[r2SCAN + one-dimensional multiphonon theory with HSE06 coupling] β-trisilicon tetranitride (P6_3/m, #176), H_i-H_i complex, M_tot = 1 μ_B at q = -1, M_tot = 0 μ_B at q = -2, metastable state at q = -1 (remark: one charge is never the lowest (negative U); the pair isn't bound at some charges; such values missed their lab check badly, and real capture can be far faster): direct multiphonon electron capture cross-section at room temperature, charge state -1 = 1e-20 cm²
[r2SCAN + T-matrix and Boltzmann transport] zinc-blende InAs (F-43m), Cd on In's site, charge -1, no free-carrier scattering, 1e20 defects/cm³ (remark: this method missed its lab check on dopants that give free carriers; the defect's scattering is probably a little low; the host's gap nearly or wholly closes in this functional): lattice thermal conductivity κL at 200 K = 30.4 W m⁻¹ K⁻¹, lattice thermal conductivity κL at 400 K = 14.5 W m⁻¹ K⁻¹, lattice thermal conductivity κL at 600 K = 9.05 W m⁻¹ K⁻¹
[rev-vdW-DF2] the reaction Co(acac)2* → Co(acac)* + acac* on Co/Si-terminated CoSi(100) precovered with 3.8 I per nm², 1.56 nm² cell, acac: acetylacetonate (remark: this method missed its lab check on clean surfaces' barriers; the surface itself rearranges; the search may have missed a lower arrangement of the layer; a lower path may have been missed; only an estimate, as no saddle converged): saddle-point energy with respect to the gaseous reactant = -1.58 eV
[HSE06 on r2SCAN geometries] amorphous In-Ga-Zn oxide (In:Ga:Zn = 1:3:6), O atom (bonded to 2 Ga and 1 Zn; 2.63 Å from the defect) at an O vacancy (charge 0; the missing O was bonded to 2 Ga and 1 Zn; nearest metals Ga at 1.5 Å, Ga at 1.6 Å, Zn at 2.4 Å, Ga at 3.3 Å and Zn at 3.5 Å) (remark: such values missed their lab check; a learned potential made the glass): NQCC C_Q for ¹⁷O = 5.58 MHz
[PBEsol on HSE06 geometries] o-hafnium(IV) oxide (Pca2_1, #29), Si_Hf-Sc_Hf complex, charge -2, spin 1/2, about C1 symmetry, nucleus: O with 1 Si at 1.70 Å and 2 Hf at 2.09 to 2.24 Å, 1.7 Å from the atom with the most spin (remark: the electron may be partly the host's own; the sign means little, as η is near 1): e²qQ/h for ¹⁷O = -3.33 MHz
[r2SCAN on HSE06 geometries] hexagonal gallium mononitride, O_N-Fe_Ga complex, charge 0, spin 2, about Cs symmetry, nucleus: Ga with 4 N at 1.92 to 1.96 Å, 3.09 Å from the atom with the most spin, mean of 2 alike: nuclear quadrupole coupling constant (NQCC) of gallium-69 = -5.97 MHz, local spin population from Voronoi analysis = 0.008 electrons
[r2SCAN+rVV10] parallel bilayer of GaSe with its upper layer shifted 5/12 of the cell's long diagonal from AbbA AbbA stacking, at -4% biaxial strain, sites lettered from the bottom, anions in capitals, AbbA BccB is at 1/3 (remark: not checked against measurements): relative energy with respect to AbbA BccB stacking = 6.16 meV per unit cell, perpendicular distance between facing atomic planes of neighbouring layers = 3.429 Å, electrostatic potential offset between vacuum plateaus (top minus bottom) = -9.5 mV
[RPBE at r2SCAN's lattice] c-diindium trioxide, O_i-W_In complex, charge +1, C1 symmetry, local vibrational mode: the 3rd highest of 5, mostly of atoms other than the defect's O (remark: its lab check passed, but had no case like this): mode frequency (harmonic) = 679 cm⁻¹
[PBE0-D3(BJ)/SMD//B3LYP-D4] anionic H2PO4⁻ cleavage of the Sn-O bond of the Sn(CH3)(OH)2-OSn(OH)2CH3 cluster (tin-oxo resist model) in water, 3 additional explicit H₂O, etchant at 1 mol L⁻¹, path starting with binding of the new group at the metal center (remark: this method missed its lab check; the change with temperature is unreliable; rough, as its top isn't a saddle; the metal has fewer neighbors than in many solids, so may react far more easily than its film; the metal may hold too few waters; ωB97M-V's barriers on metals are below measured ones; forms with a further bridge, which can be much lower, were left out): common logarithm of the transition-state theory (TST) rate per bond per second in 1 molar etchant at 80 °C = 9.1, common logarithm of the transition-state theory (TST) rate per bond per second in 1 molar etchant at 160 °C = 9.7
[harmonic transition-state theory on rev-vdW-DF2] the reaction AlCl3* → AlCl2* + Cl* on Al-terminated Al3Ta(110) precovered with 8.6 CH3 per nm², 1.4 nm² cell (remark: this method missed its lab check on clean surfaces' barriers; the layer has a lower arrangement that the search missed; any barrier to entering the layer is left out; no saddle was found on the path; may be too fast, as any rise to the separated fragments isn't counted): common logarithm of the reaction probability per surface collision from the gas phase at 300 °C, layer blocking not included = -13.3
[LDA on PBEsol geometries] nickel monoaluminide (Pm-3m, #221), random distribution of Ge on the Al sublattice, concentration 50% on the aluminum sublattice, 25.0 per 100 sites overall: density of states at the Fermi level = 0.33 states/(eV atom)
[HSE06] interstitial Cl in non-crystalline In-Zn oxide of metal ratio In:Zn = 5:1, site-averaged (remark: a learned potential made the glass; not checked against measurements; a lower hop is often missed; one hop doesn't show how mobile it is): minimum Cl jump barrier, charge state -1 = 1.29 eV
[PBEsol ΔSCF on r2SCAN+rVV10 geometries] pristine cobalt (0001) substrate, surface Co atom (bonded to H and 9 Co, and to O of the adsorbate; 0.1 Å above the adsorbate-free surface's top heavy atom) beside the adsorbed product of the step H2O → OH* + H* (H2O dissociates at a bond to H), surface coverage 1.19 nm⁻² (remark: its calibration, in a metal, may not carry over; the product may have lower forms; about the mean of a spin-split line): binding energy of the Co 2p3/2 photoemission line (zero at the Fermi level, calibrated using one measured line) = 778.17 eV
[RPBE on PBEsol geometries] W (Im-3m), interstitial S at the ⟨100⟩ edge dislocation, Burgers vector ⟨100⟩, line along ⟨011⟩, glide plane (011), one defect per 8.9 Å of line (remark: the same calculation in r2SCAN missed its lab check): dislocation binding energy Eb (Eb > 0 means attraction) = 7.48 eV
[ωB97M-V/SMD//B3LYP-D4] first transition state in the aqueous cleavage of the Ge-O bond of Ge(GeH3)2(OH)-OGeH3 (a cluster model of germanium's native oxide) by OH⁻, 3 further explicit waters, etchant at 1 mol/L, associative path; at this point: Ge-O forms and H transfer: Ge–O(leaving group) Wiberg bond index = 0.66, IAO-derived charge of the germanium center = 0.90 e, IAO charge q(O) of the leaving atom = -0.93 e, Wiberg bond index (WBI) for the incipient Ge–O bond = 0.12
[rev-vdW-DF2] dissociation of adsorbed (CH3)2NNH2 into adsorbed N(CH3)2 and NH2 on Mo(110) with 2.3 ethylcyclopentadienyl (EtCp) per nm² already adsorbed, 1.75 nm² of surface per periodic cell (remark: this method missed its lab check on clean surfaces' barriers): reaction barrier measured from the adsorbed reactant = 0.39 eV